Computed values

formula	theory	remark	result	lab value
BaMg₂Sb₂(10-11)/MoSe₂(0001) heterostructure, lattice match 2	r2SCAN+rVV10 with HSE06 band edges	-	valence offset (film less substrate) 1.13 eV; conduction offset (film less substrate) 0.896 eV	-
junction between GaAs and GaAs₀.₃₇₅P₀.₆₂₅ on GaAs₀.₅P₀.₅(001)	HSE06+SOC	-	electron barrier from the first layer into the second 0.206 eV; hole barrier from the first layer into the second 0.364 eV; theoretical first layer's gap 1.41 eV; theoretical second layer's gap 1.98 eV	-
VS₄(11-1)/Cs₂O(0001) heterostructure	r2SCAN+rVV10 with HSE06 band edges	-	valence offset (film less substrate) -0.857 eV; conduction offset (film less substrate) -1.57 eV	-
Al(111) on top of InAs(110)	r2SCAN+rVV10 with HSE06 band edges	this method failed a lab check: a barrier's change between two metals on one substrate	electron barrier -0.427 eV; hole barrier 0.718 eV	Al on InAs: Schottky barrier for holes 0.38 eV ((110) face, 80 K, p-type, atomically clean or etched surface)
Au(100) on a BaWO₄(001) substrate	r2SCAN+rVV10	-	shortest distance across 2.58 Å; interface dipole 0.848 eV	-
SiSe₂(110)/Sr₂Ta₂O₇(010) heterostructure, lattice match 2	r2SCAN+rVV10 with HSE06 band edges	-	valence offset (film less substrate) 0.889 eV; conduction offset (film less substrate) -0.811 eV	-
Cmcm TlI(001) on F-43m BeTe(110)	r2SCAN+rVV10 with HSE06 band edges	-	valence offset (film less substrate) -1.28 eV; conduction offset (film less substrate) -1.42 eV	-
LaSi₂–InAlAs₂(110) interface	DFT (r2SCAN)	-	interface energy -0.147 J/m²	-
Cu–SiGe(110) interface	DFT (r2SCAN)	-	interface energy 0.898 J/m²	-
Er₃Si₅–AlGaSb₂(001) interface	r2SCAN with HSE06 band edges	this method failed a lab check: a barrier's change between two contacts on one III–V crystal; this method failed a lab check: a barrier's change between two nitrides or other such compounds on Si or Ge; 4f levels left out	electron barrier 0.368 eV; hole barrier 0.480 eV	-
CdS0.8125Te0.1875/GaSb on GaSb(110)	HSE06+SOC	-	hole barrier from the first layer into the second -1.42 eV; theoretical first layer's gap 1.38 eV; theoretical second layer's gap 0.593 eV	-
junction between YAl₀.₂₅Lu₀.₇₅O₃ and SrTiO₃ on YAl₀.₂₅Lu₀.₇₅O₃(001)	a dielectric-dependent hybrid+SOC	-	hole barrier from the first layer into the second -0.0319 eV; theoretical first layer's gap 6.31 eV; theoretical second layer's gap 3.38 eV	-
Cmc21 SrBi2Ta2O9(100) on Fm-3m MgS(100)	r2SCAN+rVV10 with HSE06 band edges	-	valence offset (film less substrate) -1.10 eV; conduction offset (film less substrate) -1.20 eV	-
Cmcm SrSn(010) on P4/mmm TiAlN2(001) [rock salt (100)]	r2SCAN+rVV10	-	work of separation 0.840 J/m²; shortest distance across 2.78 Å; contact potential 0.407 eV	-
Pbcn W2C(010) on P4/mmm TaRu(101), fit 2	r2SCAN+rVV10	-	work of separation 5.00 J/m²; shortest distance across 2.11 Å	-
YNiSb(100)/Si(100) heterostructure, lattice match 2	r2SCAN+rVV10 with HSE06 band edges	-	valence offset (film less substrate) 0.409 eV; conduction offset (film less substrate) -0.306 eV	-